Within LDA, Ti4S4Te3Se (P3m1) (remark: doubtful: it includes the strain energy of another functional's geometry) is found to have a ΔH_mix relative to TiSSe (P3m1) and TiSTe (P3m1) of -0.848 meV atom⁻¹.